{"formula": "ordered Y3In0.75Al0.25", "sg": "P4/mmm", "case": "Zn incorporated on the In sublattice (site 2 of 2), 1-in-6 replacement", "xc": "PBEsol", "electronic DOS in a window of about ±0.4 eV centered on the Fermi energy [states/eV per atom]": 1.165}
{"formula": "Sc3Si5", "sg": "P1", "case": "neutral Si-site vacancy (8-fold site), 32-atom host supercell", "xc": "r²SCAN", "electronic DOS in a window of about ±0.4 eV centered on the Fermi energy [states/eV per atom]": 0.352}
{"formula": "Ir7Rh", "sg": "Fm-3m", "case": "Pt incorporated on the Ir sublattice (next to 10 Ir and 2 Rh), 1-in-28 replacement", "xc": "r²SCAN", "electronic DOS in a window of about ±0.4 eV centered on the Fermi energy [states/eV per atom]": 0.957}
{"formula": "Sr3Mg4Au4", "sg": "Immm", "case": "Ni incorporated on the Au sublattice (9-fold site), 1-in-12 replacement", "xc": "BEEF-vdW", "electronic DOS in a window of about ±0.4 eV centered on the Fermi energy [states/eV per atom]": 0.494}
{"formula": "Sc3Ir2Ga3", "sg": "P31m", "case": "Hf incorporated on the Sc sublattice, 1-in-9 replacement", "xc": "PBEsol", "electronic DOS in a window of about ±0.4 eV centered on the Fermi energy [states/eV per atom]": 0.578}
{"formula": "Cu2C3S3", "sg": "P-1", "case": "Mg incorporated on the S sublattice (site 1 of 3), 1-in-12 replacement", "xc": "r²SCAN", "electronic DOS in a window of about ±0.4 eV centered on the Fermi energy [states/eV per atom]": 0.148}
{"formula": "Na2NiH4", "sg": "I4/mmm", "case": "Zn substituting for Ni, 1 in 9", "xc": "HSE06", "electronic DOS in a window of about ±0.4 eV centered on the Fermi energy [states/eV per atom]": 0.117}
{"formula": "BaLa5S8", "sg": "I-4", "case": "neutral Ba on the La site (site 1 of 2), 28-atom host supercell", "xc": "HSE06", "electronic DOS in a window of about ±0.4 eV centered on the Fermi energy [states/eV per atom]": 0.423}
{"formula": "Ag3ZnIn3", "sg": "P63/mmc", "case": "Ga incorporated on the Zn sublattice, 1-in-4 replacement", "xc": "PBEsol", "electronic DOS in a window of about ±0.4 eV centered on the Fermi energy [states/eV per atom]": 0.332}
{"formula": "Pd2Si", "sg": "P31m", "case": "W incorporated on the Si sublattice (site 2 of 2), 1-in-9 replacement", "xc": "PBEsol", "electronic DOS in a window of about ±0.4 eV centered on the Fermi energy [states/eV per atom]": 0.243}
{"formula": "Zr8N3O2", "sg": "C2/m", "xc": "r²SCAN", "electronic DOS in a window of about ±0.4 eV centered on the Fermi energy [states/eV per atom]": 0.479}
{"formula": "Y3GaSi3", "sg": "Imm2", "xc": "r2SCAN+SOC", "electronic DOS in a window of about ±0.4 eV centered on the Fermi energy [states/eV per atom]": 0.424}
{"formula": "Ti4TaV3C4", "sg": "R3m", "case": "Zr substituting for Ti (site 2 of 2), 1 in 8", "xc": "AM05", "electronic DOS in a window of about ±0.4 eV centered on the Fermi energy [states/eV per atom]": 0.821}
{"formula": "Sc2Te", "sg": "I4/mmm", "case": "W incorporated on the Sc sublattice (5-fold site), 1-in-20 replacement", "xc": "PBEsol", "electronic DOS in a window of about ±0.4 eV centered on the Fermi energy [states/eV per atom]": 0.938}
{"formula": "Ti2GaN", "sg": "P63/mmc", "xc": "r²SCAN", "electronic DOS in a window of about ±0.4 eV centered on the Fermi energy [states/eV per atom]": 0.415}
{"formula": "ScHf3Al8", "sg": "Cm", "case": "Tl incorporated on the Al sublattice (site 2 of 4), 1-in-24 replacement", "xc": "HISS", "electronic DOS in a window of about ±0.4 eV centered on the Fermi energy [states/eV per atom]": 0.266}